Simulation summary

With DD-RSH-CAM, we obtain for Re_Zn in cubic Zn4SeS3 (space group P-43m, No. 215) (ordered alloy) a q_max (stable charge states) of 3 e and a lowest stable charge state q of -1 e.

With r2SCAN+rVV10 with HSE06 band edges, we obtain for Cl_i in rock salt PbS (remark: a lower state may be missing; the guest may have taken a host atom's site; this method missed its lab check) a q_max (stable charge states) of 1 e.

With DD-RSH-CAM, we obtain for Si on Mg's site in MgAl2O4 spinel (space group Fd-3m) (remark: a further charge may be stable) a q_max (stable charge states) of 2 e and a lowest stable charge state q of 0.00 e.

Calculations on Cu on La's site in hexagonal La2O3 (space group P-3m1) with DD-RSH-CAM (remark: the carriers may be the host's own; a charge may not be stable; a further charge may be stable; this method missed its lab check) yield a q_max (stable charge states) of 4 e.

With r2SCAN+rVV10 with HSE06 band edges, we obtain for Ag_In in cubic AlIn3As4 (space group P-43m, No. 215) (ordered alloy) (remark: a further charge may be stable) a q_max (stable charge states) of 0.00 e.

With HSE06, we obtain for Zr_In in tetragonal AlInP2 (space group P-4m2, No. 115) (remark: a lower state may be missing; a further charge may be stable; this method missed its lab check) a q_max (stable charge states) of 1 e.

Calculations on Br_O in ZrHfO4 (space group P-1, No. 2) (ordered alloy, 2i site coordinated by 1 Hf, 2 Zr and 1 O, mean distance 2.20 Å) with HSE06 (remark: a further charge may be stable; this method missed its lab check) yield a q_max (stable charge states) of 3 e.

With r2SCAN+rVV10 with HSE06 band edges, we obtain for Ba_Ga in tetragonal AlGaSb2 (space group P-4m2, No. 115) (ordered alloy) (remark: a further charge may be stable; this method missed its lab check) a q_max (stable charge states) of 0.00 e and a lowest stable charge state q of -1 e.

Calculations on Bi_In in cubic Al3InP4 (space group P-43m, No. 215) (ordered alloy) with r2SCAN with HSE06 band edges yield a q_max (stable charge states) of 2 e and a lowest stable charge state q of 0.00 e.

With r2SCAN with HSE06 band edges, we obtain for Ce on Ga's site in CuAu-ordered GaAlAs2 (space group P-4m2) (an ordered alloy) (remark: not checked against measurements) a q_max (stable charge states) of 1 e and a lowest stable charge state q of 0.00 e.

Calculations on K_Zr in polar orthorhombic ZrO2 with HSE06 yield a q_max (stable charge states) of 3 e and a lowest stable charge state q of -3 e.

Calculations on Ga_Mo in 2H-MoTe2 (space group P63/mmc, No. 194) with r2SCAN+rVV10 with HSE06 band edges (remark: this method missed its lab check) yield a q_max (stable charge states) of 1 e.